Simulation summary

According to DFT-r2SCAN, interstitial Pd in cubic La2O3 (space group Ia-3) has a Bader charge of the Pd atom (defect charge +4) of 1.26 e, a Bader charge of the Pd atom (defect charge +3) of 0.96 e, a Bader charge of the Pd atom (defect charge +2) of 0.70 e, a Bader charge of the Pd atom (defect charge 0) of -0.08 e and a Bader charge of the Pd atom (defect charge -3) of -1.00 e.
At the DFT-r2SCAN level, Pd on the Al site (Pd_Al) in Al₈SbAs₇ (space group F4̄3m, #216) (ordered alloy, 16e Wyckoff site, mixed As3Sb1 coordination shell, average bond length 2.49 Å) (remark: this charge state isn't settled) shows a Bader charge of the Pd atom (defect charge -1) of -0.25 e.
At the DFT-r2SCAN level, Pd on the Ga site (Pd_Ga) in zinc-blende GaP shows a Bader charge of the Pd atom (defect charge 0) of -0.04 e, a Bader charge of the Pd atom (defect charge -2) of -0.16 e and a Bader charge of the Pd atom (defect charge -3) of -0.27 e.